Simulation summary

pre-reaction complex of the gas-phase protolysis Al(NH2)2F + NH3 → Al(NH2)3 + HF, singlet by ωB97X-D3(BJ) → length of the Al–F bond that is cleaved in the reaction 1.69 Å, Mayer bond order for the aluminum–fluorine bond that undergoes cleavage in the reaction 1.02, length of the H–N bond that is cleaved in the reaction 1.02 Å, Mayer bond order for the hydrogen–nitrogen bond that undergoes cleavage in the reaction 0.96, r(Al–N) for the bond made in the reaction 2.04 Å, MBO of the Al–N bond that forms in the reaction 0.53
NiCl2 (10-14), ligand transfer Cl* + Zn(CH3)2 → CH3* + ZnCl(CH3), which hands CH3 to a top Ni atom (originally bonded to 5 Cl), 1.44 nm² cell by r2SCAN+rVV10 (remark: this method missed its lab check on barriers; a lower path may exist; its electronic state is in doubt; no saddle was found; the product has a lower form) → reaction barrier with respect to the adsorbed reactant 1.98 eV, overall energy barrier, desorption included (largest energy rise from any state to any later state) 1.98 eV
TiC (Fm-3m), dissolved Sb, rich limits set by the pure elements or spontaneous vacancies, ignoring other compounds by r2SCAN (remark: this method missed its lab check) → Q (V_C mechanism, equilibrium, Ti-rich, from the most stable site) 2.98 eV, equilibrium E_a for C-vacancy-assisted diffusion from the ground-state site, C-rich 5.38 eV
Os (P63/mmc), La migration by the vacancy mechanism, on Os's site, paired with a vacancy of Os by PBEsol on r2SCAN geometries (remark: the same calculation in r2SCAN missed its lab check on differences between solutes; may not be converged with the cell's size) → activation energy for diffusion including vacancy formation, thermal equilibrium vacancies 4.99 eV, activation energy of diffusion at a fixed vacancy concentration 1.51 eV
baddeleyite-type hafnium oxide, complex formed by an Al substitutional on Hf and a W substitutional on Hf, charge 0, spin 1/2, about C1 symmetry, nucleus: Al with 6 O at 1.85 to 2.18 Å, part of the defect, 3.8 Å from the atom with the most spin by HSE06 (remark: the isotropic part lacks core polarization) → smallest-magnitude principal value of the ²⁷Al hyperfine tensor 1.28 MHz, intermediate-magnitude principal value of the ²⁷Al hyperfine tensor 1.34 MHz, aluminum-27 A-tensor principal value with the largest magnitude 2.72 MHz
amorphous In-Zn-O with In:Zn = 1:1, O atom (bonded to 2 In and 1 Zn; 3.17 Å from the defect) at interstitial H (charge +1; as a hydroxyl; nearest metals In at 2.6 Å, In at 2.7 Å, In at 2.8 Å, Zn at 3.0 Å and In at 3.1 Å) by HSE06 on r2SCAN geometries (remark: such values missed their lab check; a learned potential made the glass) → electric quadrupole coupling constant C_Q of the O-17 nucleus 2.63 MHz
gaseous OsO, name: osmium monoxide by binary-encounter-Bethe (BEB) theory on G0W0 levels//ωB97X-D3(BJ) (remark: not checked against measurements; a ground state's spin is unsure; spin-contaminated; lacks the spin-orbit correction) → peak electron-impact TICS 8.25 Å², electron energy at the ionization cross section maximum 71 eV
vitreous GeSe, reaction Ge-Ge + CH3OH → Ge-OCH3 + H-Ge of one molecule with one Ge-Ge bond, at one 2.47 Å bond picked as typical, with the attacked Ge bonded to 2 Se and 2 Ge, and the leaving Ge to 2 Se and 2 Ge at angles of 91°, 102° and 151° to the bond by r2SCAN+rVV10 (remark: not checked against measurements; a learned potential made the glass) → energy of the unreacted molecule adjacent to the bond vs. the isolated molecule and guest-free glass -0.72 eV
magnesium oxide (MgO) (No. 225), brittle cleavage parallel to the (111) crystallographic plane, cut between atomic planes 1.21 Å apart, with O outermost on one side and Mg on the other by PBEsol on rescaled r2SCAN geometries (remark: not checked against measurements) → σ_max of the rigid traction–separation curve (estimated at the r²SCAN peak position) 80.0 GPa
Ca and Hf co-doped wurtzite Al0.67Sc0.33N (4.17% and 4.17% of cation sites, respectively), stress-free, one quasi-random Al28Sc16Hf2Ca2N48 cell, single domain by PBEsol (remark: the same calculation in r2SCAN+rVV10 missed its lab check) → d33 40.1 pm/V, d31 -14.5 pm/V, d15 -2.8 pm/V, d33,f with in-plane substrate clamping, along c 16.91 pm/V
HfZrO4 (Pc), C on O's site next to Mg on Hf's site, polar orthorhombic phase, Hf and Zr in alternate (001) planes, charge -1, spin 1/2, on the O site with 2 Hf and 1 Zr at a mean 2.11 Å, about C1 symmetry, nucleus: Mg with 6 O at 1.96 to 2.44 Å and 1 C at 2.33 Å, part of the defect, 2.33 Å from the atom with the most spin by HSE06 (remark: the isotropic part lacks core polarization) → ²⁵Mg isotropic hyperfine coupling constant 2.53 MHz, b(²⁵Mg) = (A∥ − a)/2 -0.48 MHz
IrSi (Pnma), F migration by the interstitial mechanism, at rest F takes a site of Si and pushes that atom out, in the fastest direction, along [010] by RPBE + harmonic transition-state theory on rescaled r2SCAN geometries and vibrations (remark: not checked against measurements; the barrier along one axis is at rougher settings; one hop wasn't confirmed by a DFT saddle, so a barrier may be higher; most of the impurity would be trapped at vacancies, so a measured diffusivity would be lower) → base-10 logarithm of the diffusivity D (m²/s) at 100 °C -13.9, base-10 logarithm of the diffusivity D (m²/s) at 400 °C -11.0, base-10 logarithm of the diffusivity D (m²/s) at 800 °C -9.6, activation energy for diffusion from the Arrhenius slope at 400 °C 0.49 eV, log10 D_0 (D_0 in m²/s, T = 400 °C) -7.3
reaction Rh(EtCp)(cod)* → Rh(cod)* + (EtCp)* on Rh(111) precovered with 7.6 O per nm², 1.57 nm² cell, cod: 1,5-cyclooctadiene by r2SCAN+rVV10//rev-vdW-DF2 (remark: the same calculation in rev-vdW-DF2 missed its lab check on clean surfaces' barriers; the layer has a lower arrangement that the search missed; the layer rearranges into a higher form than its reference, and a lower one may exist; the search may have missed a lower arrangement of the layer; the clean surface's value is doubtful; the saddle is mainly another motion than the bond's breaking; the slab's lower magnetic state isn't used; it binds differently on the clean surface) → change in apparent activation energy relative to the clean surface, both measured from the gas phase 0.71 eV
polar o-phase of Hf0.5Zr0.5O2 (Pca2₁), clamped to the polar phase's (011) plane at -1% biaxial strain, in its own lowest orientation, one quasi-random Hf16Zr16O64 cell by LDA (remark: not checked against measurements) → shortest axis of the pseudocubic unit cell 5.000 Å, intermediate axis length of the pseudocubic unit cell 5.010 Å, longest pseudocubic lattice parameter 5.146 Å
wurtzite zinc oxide, complex formed by a Cu substitutional on Zn and a Li substitutional on Zn, charge 0, spin 1, about Cs symmetry, nucleus: Zn with 4 O at 1.96 to 1.97 Å, 3.21 Å from the atom with the most spin, mean of 2 alike by r2SCAN on HSE06 geometries (remark: the isotropic part lacks core polarization) → isotropic part of the zinc-67 hyperfine coupling -5.17 MHz, axial component (A∥ − A_iso)/2 of the ⁶⁷Zn hyperfine tensor -0.54 MHz
α-quartz GeO2 (P3121), F on O's site next to Si on Ge's site, charge 0, spin 1/2, about C1 symmetry, nucleus: O with 1 Si at 1.62 Å and 1 Ge at 1.75 Å, 3.49 Å from the atom with the most spin by HSE06 (remark: this charge is never the stable one) → a_iso(¹⁷O) -7.39 MHz, electron–nuclear dipolar coupling constant T for ¹⁷O (A∥ = A_iso + 2T) -0.58 MHz, ¹⁷O quadrupole coupling constant -6.74 MHz, EFG asymmetry (V_xx − V_yy)/V_zz 0.43, spin density integrated over the atom's Voronoi cell 0.009 electrons, spin-up minus spin-down s occupation in the atom's PAW sphere 0.001 electrons
a shorted capacitor of polar (Pca21) Hf0.5Zr0.5O2 (001) between N-ended TiN(111) electrodes, 8 cation planes thick, ordered alloy, rock-salt TiN strained to fit the film, abrupt single-domain model, polarization counted from cubic fluorite, with 1/2 H added for each outermost cation at its top interface, polarized away from the top interface by r2SCAN+rVV10 (remark: not checked against measurements; an electrode reconstructed) → polarisation along the film normal at mid-thickness as a proportion of its bulk value 140 %
SiH3SiH2SiH2_ad on the Si termination of tetragonal WSi2(112) already bearing Br adatoms at an areal density of 6.4 nm⁻², 1.24 nm² cell by optB88-vdW//rev-vdW-DF2 (remark: the same calculation in rev-vdW-DF2 missed its lab check on clean surfaces; the surface itself rearranges; the layer rearranges into a lower form than its reference) → E_f (vs. SiH4(g), H2(g)) 0.35 eV, weakening of adsorption relative to the clean surface (positive if weaker) 1.44 eV
BH3* → BH2* + H*, Ru(10-15), 2.4 Me-amd nm⁻² precoverage, 1.69 nm² cell, Me-amd: N,N'-dimethylacetamidinate by rev-vdW-DF2 (remark: this method missed its lab check on clean surfaces' barriers) → forward activation barrier from the adsorbed reactant 0.07 eV, activation barrier for the back reaction starting from separately adsorbed products 0.40 eV
amorphous Ga-Zn-O with Ga:Zn = 1:1, O atom (neighbours Ga at 1.81 Å (which has 4 O), Ga at 1.84 Å (4 O), Zn at 2.16 Å (4 O)), defect-free, quenched sample 1, 1 eV broadening, energy scale calibrated to ZnO's measured peak by LAK with a full core hole on r2SCAN geometries (remark: such values missed their lab check; a learned potential made the glass) → O K-edge absorption threshold (taken at a cross-section of 0.25 Mb) 532.10 eV, centroid energy of the O K-edge absorption spectrum between 528 and 548 eV 538.61 eV, O K-edge XANES peak energy (peak 1 of 4) 534.9 eV, O K-edge photoabsorption peak location (no. 2 of 4) 536.9 eV, hν at O K-edge XAS peak 3 of 4 544.7 eV, O K-edge XANES peak energy (peak 4 of 4) 546.9 eV
elementary step SiH3N(CH3)2* → SiH2N(CH3)2* + H* on TaSi2(10-12) (Si termination) with CH3 pre-adsorbed at 7.9 per nm², 1.53 nm² cell by harmonic transition-state theory on RPBE//rev-vdW-DF2 (remark: the surface itself rearranges; an adsorbed state may be short-lived; it may split as it lands; the layer has a lower arrangement that the search missed; may be too fast, as any rise to the separated fragments isn't counted; the reactant is unbound in this method, so this means little) → log10(k_f/s⁻¹) at 200 °C -13.3, log10(k_f/s⁻¹) at 300 °C -9.3, log10(k_f/s⁻¹) at 400 °C -6.6
anosovite-type tantalum(V) nitride, Pd substitutional on Ta, on the 4c site with 6 N neighbours at a mean 2.08 Å by DD-RSH-CAM (remark: a lower state may be missing; a further charge may be stable) → lowest thermodynamically stable charge state -3 e
the reaction Al(CH3)3* → Al(CH3)2* + CH3* on Al-terminated θ-CuAl2(001) precovered with 6.8 I per nm², 1.46 nm² cell by r2SCAN+rVV10//rev-vdW-DF2 (remark: the same calculation in rev-vdW-DF2 missed its lab check on clean surfaces' barriers; the surface itself rearranges; the layer rearranges into a higher form than its reference, and a lower one may exist; any barrier to entering the layer is left out; only an estimate, as no saddle converged) → apparent activation barrier, referenced to the gas-phase reactant 0.33 eV
missing oxygen atom in amorphous Sn-Zn oxide with an Sn-to-Zn atomic ratio of 1:1, Fermi level at the conduction band minimum, against ½O2 by HISS (remark: a learned potential made the glass; not checked against measurements) → standard deviation of the defect formation energy across sites (q = +2) 0.76 eV
h-boron nitride, complex formed by a Mg substitutional on B and a N-on-B antisite, at the measured lattice, charge +1 by r2SCAN (remark: such values missed their lab check, which had only other elements) → B 1s binding energy shift from the defect-free crystal in the initial-state approximation, for one atom 2.3 Å from the defect centre (lower value of 2 site types at this distance) 0.75 eV, initial-state B 1s core-level binding energy shift relative to the pristine crystal for an atom 2.3 Å from the defect center (higher value of 2 inequivalent site types at that distance) 1.63 eV, B 1s binding energy shift from the defect-free crystal in the initial-state approximation, for one atom 3.1 Å from the defect centre (lower value of 2 site types at this distance) -0.21 eV, initial-state B 1s core-level binding energy shift relative to the pristine crystal for an atom 3.1 Å from the defect center (higher value of 2 inequivalent site types at that distance) -0.08 eV, ΔE_B(B 1s) w.r.t. perfect bulk (initial-state approx., 1 atom, 3.4 Å from defect center) -0.39 eV, B 1s binding energy shift from the defect-free crystal in the initial-state approximation, for one atom 3.7 Å from the defect centre (lower value of 2 site types at this distance) 1.66 eV
beta-Si3N4 (P63/m), Re on Si's site, charge +1, spin 1, about Cs symmetry, nucleus: Si with 4 N at 1.71 to 1.74 Å, 3.01 Å from the atom with the most spin, mean of 2 alike by PBEsol on HSE06 geometries → spin density integrated over the atom's Voronoi cell 0.018 electrons
alpha-gallium nitride, complex formed by a P substitutional on N and a Sc substitutional on Ga, net spin 1 μB at charge +1 and 0 μB at charge 0 by HISS (remark: the pair isn't bound at some charges; such values missed their lab check) → vertical transition energy for radiative electron capture, initial charge state +1 2.83 eV, Franck-Condon photoionization energy for hole release from charge +1 1.23 eV
hydroxylated (101) face of α-cristobalite SiO2 with 4.9 OH nm⁻² present as single silanols, band of the O-H stretch of weakly hydrogen-bonded OH bonded to Si (the higher in wavenumber of 2 such; 2 modes per cell) at the reacting site after the step O-MoOCl3* + H → O-MoOCl2* + HCl (earlier: MoOCl4 binds at O-H and loses Cl as HCl), 1.6 nm² cell by rev-vdW-DF2 (remark: the product may have lower forms) → mean bond distance of the stretching bonds 0.977 Å
amorphous oxide with a metal composition of In:Ga:Zn = 1:4:1, O atom (bonded to 1 In and 2 Ga; 3.98 Å from the defect) at interstitial H (charge -1; as H on metal; nearest metals In at 1.8 Å, In at 3.0 Å, Ga at 3.1 Å, Ga at 3.2 Å and Ga at 3.2 Å) by r2SCAN (remark: such values missed their lab check; a learned potential made the glass; usually not the lowest form at this charge; includes a lasting rearrangement of the glass) → electric quadrupole coupling constant C_Q of the O-17 nucleus 6.68 MHz, electric-field-gradient (EFG) asymmetry η 0.13
clean Cu(111) surface, N atom (bonded to 2 C and Si, and to Cu of the surface) of intact adsorbed SiH3(NMe2), coverage 1.14 per nm² by r2SCAN ΔSCF on r2SCAN+rVV10 geometries (remark: not checked against measurements) → core-level N 1s binding-energy shift (relative to N bonded to 2 C and Si in gaseous SiH3(NMe2), after adding the adsorbate-free surface's work function) -0.55 eV, initial-state part of the N 1s shift (relative to N bonded to 2 C and Si in gaseous SiH3(NMe2), after adding the adsorbate-free surface's work function) 2.16 eV, final-state (screening) part of the N 1s shift (relative to N bonded to 2 C and Si in gaseous SiH3(NMe2), after adding the adsorbate-free surface's work function) -2.71 eV
diamond(110) otherwise covered with H, reaction C2H2(g) → C2H2* (addition to dangling bonds; one C atom bonds to the bare site) at a bare C atom, a neighbouring C bears H, 1.07 nm² cell by r2SCAN+rVV10 (remark: its k-points omit Γ, so the gap may be too wide) → ε_HOMO of the starting slab relative to the vacuum level -3.57 eV, position of the initial slab's lowest empty electronic state relative to E_vac -1.25 eV
SiH2Cl2 adsorbate on pristine zb ZnS(110), no passivation, coverage 0.82 per nm², intact by rev-vdW-DF2//r2SCAN+rVV10 (remark: the same calculation in r2SCAN+rVV10 missed its lab check) → E_ad (negative values indicate attraction to the surface) -0.50 eV